formula & space group & case & functional & result \\
\hline
cubic ScGd₃N & #221 & - & HSE & electronic DOS in a window of about ±0.2 eV centered on the Fermi energy 0.737 states/eV per atom; spin polarisation in the vicinity of the Fermi level 40.40 %; VRH shear modulus G 36.86 GPa; Hill-averaged Young's modulus 93.78 GPa; elastic tensor component C11 99.94 GPa; elastic tensor component C12 52.98 GPa \\
rhombohedral Pb₃Cu₂Se₂Te₃ & #160 & - & r²SCAN+rVV10 & electronic DOS in a window of about ±0.2 eV centered on the Fermi energy 0.496 states/eV per atom \\
rhombohedral IrRu₃Sc₂ & #166 & - & mBEEF & electronic DOS in a window of about ±0.2 eV centered on the Fermi energy 0.806 states/eV per atom \\
ScTe & P63/mmc & at 1.5 GPa & r²SCAN & electronic DOS in a window of about ±0.2 eV centered on the Fermi energy 0.572 states/eV per atom \\
tetragonal RuLaSi₃ & #107 & - & vdW-DF2 & electronic DOS in a window of about ±0.2 eV centered on the Fermi energy 0.432 states/eV per atom \\
tetragonal Al₂TiW₅ & #115 & - & WC & electronic DOS in a window of about ±0.2 eV centered on the Fermi energy 0.483 states/eV per atom \\
Ge2N2O & I4/mmm & - & r²SCAN & electronic DOS in a window of about ±0.2 eV centered on the Fermi energy 0.080 states/eV per atom \\
monoclinic WHf & #11 & on the lattice of TiW & DFT-LDA & electronic DOS in a window of about ±0.2 eV centered on the Fermi energy 0.904 states/eV per atom; ⟨vF⟩ 4.678 10⁵ m/s \\
hexagonal ordered YTe₀.₅S₀.₅ & #194 & - & WC & electronic DOS in a window of about ±0.2 eV centered on the Fermi energy 0.266 states/eV per atom \\
orthorhombic Ga₂Co₃Ge & #65 & - & GGA-PBEsol & electronic DOS in a window of about ±0.2 eV centered on the Fermi energy 0.486 states/eV per atom; spin polarisation in the vicinity of the Fermi level 37.29 %; maximum local spin moment 0.536 μB \\
cubic TaTi₃N & #221 & - & vdW-DF-cx & electronic DOS in a window of about ±0.2 eV centered on the Fermi energy 0.566 states/eV per atom; VRH shear modulus G 97.49 GPa; Hill-averaged Young's modulus 249.9 GPa; elastic tensor component C11 290.2 GPa; elastic tensor component C12 140.9 GPa; elastic tensor component C44 116.5 GPa \\
rhombohedral Ti₃S₃Se₂Te & #146 & at 1.5 GPa & rVV10 & electronic DOS in a window of about ±0.2 eV centered on the Fermi energy 0.349 states/eV per atom \\
tetragonal AuNb₇ & #123 & at 4 GPa & rev-vdW-DF2 & electronic DOS in a window of about ±0.2 eV centered on the Fermi energy 0.900 states/eV per atom \\
DyTi2Co2 & I4/mmm & - & LDA (VWN) & electronic DOS in a window of about ±0.2 eV centered on the Fermi energy 3.910 states/eV per atom; spin polarisation in the vicinity of the Fermi level -79.40 %; maximum local spin moment 4.769 μB \\
orthorhombic PbSi₃ & #42 & on the lattice of SnSi3 & DFT-LDA & electronic DOS in a window of about ±0.2 eV centered on the Fermi energy 0.068 states/eV per atom \\
tetragonal CuMo₂ & #139 & on the lattice of Mo2Al & rVV10 & electronic DOS in a window of about ±0.2 eV centered on the Fermi energy 1.085 states/eV per atom; ⟨vF⟩ 2.899 10⁵ m/s \\
tetragonal Nb₃ZrC₂N₂ & #123 & - & rev-vdW-DF2 & electronic DOS in a window of about ±0.2 eV centered on the Fermi energy 0.393 states/eV per atom \\
trigonal In₂TaTi₃C₂ & #156 & - & BLYP & electronic DOS in a window of about ±0.2 eV centered on the Fermi energy 0.424 states/eV per atom \\
orthorhombic Rh₅Nb & #65 & -1.2% biaxial strain in the (001) plane & HSE & electronic DOS in a window of about ±0.2 eV centered on the Fermi energy 0.486 states/eV per atom; strain energy 6.164 meV per atom; mean in-plane stress σ∥ (positive = tensile) -6.014 GPa \\
TiMoSi2 & Pmm2 & - & DFT-LDA & electronic DOS in a window of about ±0.2 eV centered on the Fermi energy 0.468 states/eV per atom; ⟨vF⟩ 5.184 10⁵ m/s \\
β-GaCo & - & +6.75% shear strain between [001] and [110] & HSE & electronic DOS in a window of about ±0.2 eV centered on the Fermi energy 0.274 states/eV per atom; ⟨vF⟩ 4.074 10⁵ m/s; strain energy 19.52 meV per atom; shear stress τ 8.220 GPa \\
tetragonal Au₂TaMg & #123 & on the lattice of MgTaIr2 & mBEEF & electronic DOS in a window of about ±0.2 eV centered on the Fermi energy 0.514 states/eV per atom; ⟨vF⟩ 6.974 10⁵ m/s \\
rhombohedral Ru₂GeO & #160 & - & WC & electronic DOS in a window of about ±0.2 eV centered on the Fermi energy 0.776 states/eV per atom; ⟨vF⟩ 2.767 10⁵ m/s \\
W3VCN & Imm2 & - & GGA-PBEsol & electronic DOS in a window of about ±0.2 eV centered on the Fermi energy 0.407 states/eV per atom; VRH shear modulus G 184.4 GPa; Hill-averaged Young's modulus 465.1 GPa; polycrystalline Poisson's ratio ν (Hill average) 0.261; speed of sound (longitudinal, polycrystalline) 6.170 km/s; vt (polycrystal) 3.508 km/s \\